the reaction cyclo[CH2CH2CH2CH2CH]* → cyclo[CH2CH2CH2CHCH]* + H* on Rh(211) was studied in harmonic transition-state theory on r2SCAN+rVV10//rev-vdW-DF2 (remark: the same calculation in rev-vdW-DF2 missed its lab check on barriers; the slab's lower magnetic state isn't used), where its log10 k_fwd (s⁻¹) at 200 °C equals 13.0, its log10 k_fwd (s⁻¹) at 300 °C equals 13.1, its log10 k_fwd (s⁻¹) at 400 °C equals 13.1 and its log10(k_rev/s⁻¹) at 300 °C, per site at unit coverages equals 7.0. An interstitial Cl atom in IrAl (Pm3̄m, #221) (P_Cl₂ = 1 bar, solid solution only, compounds not considered) was studied in r²SCAN (remark: not checked against measurements; the real crystal is probably full of vacancies, unlike this ideal one; the small cell strains the interstitial, raising its energy), where its log₁₀ solubility of Cl (Cl/host atomic ratio) at 100 °C equals -120.2, its log₁₀ solubility of Cl (Cl/host atomic ratio) at 400 °C equals -68.6 and its log₁₀ solubility of Cl (Cl/host atomic ratio) at 800 °C equals -44.6. the reaction Al(iPr-amd)Cl* → Al(iPr-amd)* + Cl* on Al/Co-terminated CoAl(110) (iPr-amd: N,N'-diisopropylacetamidinate) was studied in rev-vdW-DF2 (remark: the program warned about an electronic state), where its stretched Al-Cl bond length in the TS geometry (bond breaking) equals 2.58 angstrom, its imaginary frequency of the transition state (magnitude, rigid slab) equals 52 cm-1, its net adsorbate charge at the transition state from Bader analysis equals 0.38 e and its ZPE difference between transition state and initial state equals -0.02 eV. oxygen interstitial (O_i) in amorphous In-Zn oxide with In:Zn = 2:1 (at a site where it rests at charge 0 as a peroxide ion, with O bonded to Zn at 1.96 Å, In at 2.20 Å, In at 2.56 Å, and O bonded to Zn at 2.03 Å, In at 2.23 Å, Fermi level at the conduction band minimum, against ½O2) was studied in HSE06 (relaxed in HSE06) (remark: a learned potential made the glass; not checked against measurements, and a related check on crystals missed; one site in one model; the glass itself moved as HSE06 relaxed it), where its defect formation energy, q = 0 equals 0.66 eV, its defect formation energy, q = -1 equals 0.44 eV and its defect formation energy, q = -2 equals -0.19 eV. Within ωB97M-V//ωB97X-D3(BJ), gaseous Ta(NEtMe)2⁺ (rearranged, cation of: bis(ethylmethylamido)tantalum) (remark: a ground state's spin is unsure) is found to have a ground-state multiplicity of 3. the gas-phase reaction CH3CHNH → CH3CHN + H was studied in rev-vdW-DF2//PBE0-D3(BJ), where its ΔH_rxn at 298 K equals 375.1 kJ mol⁻¹. Within transition-state theory on HSE06-D3(BJ)//r2SCAN+rVV10, the reaction NH2* + BuPO3H2 → O2P(OH)Bu* + NH3 (BuPO3H2 = butylphosphonic acid) on AlN(0001) with θ(NH₂) = 0.75 and θ(NH₃) = 0.25 per top-layer Al atom (lateral cell area 1.00 nm², under 10 Pa of gas) (remark: r2SCAN+rVV10 missed its lab check on sticking probabilities; a higher saddle may lie on the way; the polar slab has an unscreened field; with estimated vibrations) is found to have a log10[k(250 °C)/s⁻¹] for the adsorbed precursor state reacting of -15.0. Within r²SCAN, an O atom (neighbours In at 2.06 Å (which has 5 O), In at 2.12 Å (5 O), In at 2.20 Å (6 O); 2.49 Å from the defect) at interstitial H (charge -1; as H on metal; nearest metals Zn at 1.7 Å, In at 1.8 Å, In at 2.8 Å, Ga at 3.3 Å and Zn at 3.5 Å) in amorphous InGaZnO4 (cooled at 3 K/ps) (remark: not checked against measurements; a learned potential made the glass; usually not the lowest form at this charge; without the cell's charged background, about 0.2 eV higher per unit of positive charge; with the core hole its sign may differ) is found to have an initial-state ΔBE(O 1s) vs. the O mean in the defect-free film of 0.10 eV and an initial-state O 1s core-level binding energy shift relative to the same atom in the defect-free structure of -0.68 eV.